CdF2 (cadmium fluoride) (space group P4_2/mnm), (110) surface plane, 14.5 Å film | BEEF-vdW (remark: doubtful: it includes the strain energy of another functional's geometry) | surface energy γ 0.44 J/m²